DFT results

SevenNet-l3i5 (machine-learned potential) predicts that Ru2CoAl3 [P4/mmm] has an atomic volume of 12.9 Å^3/atom.
r2SCAN+SOC gives cubic ScFe [Pm$\bar{3}$m] an average DOS within approximately ±0.2 eV of the Fermi level of 1.480 states/eV per atom, a maximum spin magnetic moment on a single atom of 2.643 μ_B and a maximum absolute site-resolved orbital moment m$_{orb}$ of 0.062 μ_B.
SCAN gives L12 Pt$_{3}$Sn an average DOS within approximately ±0.2 eV of the Fermi level of 0.293 states/eV per atom and an avg. Fermi velocity v$_{F}$ of 3.454 10⁵ m/s.
DFT (LDA) gives monoclinic Ag$_{3}$PdNi [P2/m] a magnetization M of 0.00 μ_B/atom.
DFT-PBEsol gives tetragonal Na$_{2}$MgPbSe$_{4}$ [I$\bar{4}$] (at 1 GPa) (remark: doubtful: it relaxed to a cell whose proportions differ from the given one's by over 8%) a theoretical energy band gap of 0.99 eV.
DFT (LDA) predicts that orthorhombic KMg$_{2}$InSe$_{2}$S$_{2}$ [Fmm2] (remark: doubtful) has a m$_{h}$* (harmonic average over directions) of 0.894 m_0.
DFT-HSE06 predicts that rhombohedral Mg$_{3}$CdSTe$_{3}$ [R3m] has a Debye temperature Θ$_{D}$ from the average sound velocity of 206.0 K.
EAM (force field) gives ZrTiW [Imma] (remark: doubtful: it relaxed to a cell whose proportions differ from the given one's by over 8%) an atomic volume of 19.0 Å^3/atom.
DFT (LDA) gives tetragonal Sc$_{2}$HfCu [P4/mmm] (+0.5% uniaxial strain along [001]) an average DOS within approximately ±0.2 eV of the Fermi level of 0.988 states/eV per atom and an avg. Fermi velocity v$_{F}$ of 2.883 10⁵ m/s.
DFT-r2SCAN predicts that tetragonal SrLa$_{2}$Te$_{2}$F$_{4}$ [I4/mmm] (on the lattice of SrLa2Se2F4) (remark: without LO-TO splitting) has a highest Γ-point phonon frequency of 408 cm-1.
DFT-r2SCAN predicts that TiCuZnCd [Pmmm] has a theoretical energy band gap of 0.00 eV.
DFT-HSE06 predicts that Zr2Ir [I4/mmm] has a lowest optical phonon frequency at Γ (imaginary shown as negative) of 127.4 cm-1.
DFT (LDA) predicts that monoclinic Ga$_{3}$In$_{2}$As$_{4}$Sb [Cm] has an atomic volume of 25.4 Å^3/atom.
optB88-vdW predicts that InGa3AsBi3 [R3m] (on the lattice of InGa3AsSb3) has an average DOS within approximately ±0.2 eV of the Fermi level of 0.113 states/eV per atom.
DFT-r2SCAN predicts that ScTaB4 [P6/mmm] has an average DOS within approximately ±0.2 eV of the Fermi level of 0.143 states/eV per atom, an orientationally averaged unscreened plasma frequency of 4.582 eV, an ω$_{p}$ (basal plane) of 4.931 eV, a Drude plasma frequency for light polarized along c of 3.789 eV, a ρ × λ (directional average) of 18.85 10⁻¹⁶ Ω m² and a basal-plane ρλ of 15.93 10⁻¹⁶ Ω m².
PET-OMat-S (machine-learned potential) gives hexagonal YPdP [P6$_{3}$/mmc] (+1% biaxial strain in the (0001) plane) a lowest optical phonon frequency at Γ (imaginary shown as negative) of 51.90 cm-1.